First-principles data

At the r2SCAN+U level, iron fluoride (FeF4) [Fdd2] shows a V/N of 12.0 Å³ per atom.

According to r2SCAN+U, MgMo4O8 [C2] has a V/N of 13.1 Å³ per atom.